Calculated properties

rVV10 run on Ga2NCl [P3m1] finished: energy of formation = -0.42 eV per atom
LDA run on HfSi4C3Ge2 [R3m] (remark: doubtful: it includes the strain energy of another functional's geometry) finished: energy of formation = 0.05 eV per atom
vdW-DF-cx run on NaTaS3 [R3c] finished: energy of formation = -1.20 eV per atom
LDA run on ScInN2 [P-3m1] (remark: doubtful: it includes the strain energy of another functional's geometry) finished: energy of formation = -1.35 eV per atom
LAK run on PbSb2Te4, sheet finished: energy of formation = -0.15 eV per atom
r²SCAN run on ErNbC2 [R-3m] (remark: doubtful: it includes the strain energy of another functional's geometry) finished: energy of formation = -0.62 eV per atom
PBEsol run on HoRu2Sn2 [I4/mmm] finished: energy of formation = -0.24 eV per atom
r²SCAN run on MnP-type palladium monogermanide (remark: doubtful: it includes the strain energy of another functional's geometry) finished: energy of formation = -0.42 eV per atom
SevenNet-l3i5 (machine-learned potential) run on HfZrTi2O8 [Pmm2] finished: energy of formation = -3.05 eV per atom
optB88-vdW run on NiFe [P4mm], started as P4mm (remark: doubtful: it includes the strain energy of another functional's geometry) finished: energy of formation = -0.02 eV per atom
PET-OMat-S (machine-learned potential) run on In2CoNiBi2 [R3m] finished: energy of formation = 0.06 eV per atom
MACE-MPA-0 (machine-learned potential) run on NbMoSe3Te [P3m1] (remark: doubtful: it includes the strain energy of another functional's geometry) finished: energy of formation = -0.62 eV per atom
PBE run on WMoO6 [Pmm2] finished: energy of formation = -2.05 eV per atom
r²SCAN run on CuZnO2 [P-6m2] (remark: doubtful: it includes the strain energy of another functional's geometry) finished: energy of formation = -1.08 eV per atom
PBE+U run on NaMnNbO4 [P4_322] finished: energy of formation = -2.58 eV per atom
PBEsol run on Ba3HfTi2O9 [P4mm] (remark: doubtful: it includes the strain energy of another functional's geometry) finished: energy of formation = -3.32 eV per atom
PBEsol run on AuCuSn2 [Imm2] (remark: doubtful: it includes the strain energy of another functional's geometry) finished: energy of formation = -0.14 eV per atom
PET-OMAD-S (machine-learned potential) run on AgHgPS3 [Cc] finished: energy of formation = -0.17 eV per atom
PBE run on Cd6S5Se [Cm] (remark: doubtful: it includes the strain energy of another functional's geometry) finished: energy of formation = -0.64 eV per atom
SevenNet-l3i5 (machine-learned potential) run on IrAg2NiAl4 [Pmm2] finished: energy of formation = -0.49 eV per atom
PBE run on Sc2Ge2Te5 [P-3m1] (remark: doubtful: it includes the strain energy of another functional's geometry) finished: energy of formation = -0.68 eV per atom
PET-OMat-S (machine-learned potential) run on CsKAu2 [P4/mmm] finished: energy of formation = -0.32 eV per atom
PBE run on PdCo2Si6 [Immm] finished: energy of formation = -0.32 eV per atom
PBE run on Be3MnAu3Hg [R3] (remark: doubtful: it includes the strain energy of another functional's geometry) finished: energy of formation = 0.08 eV per atom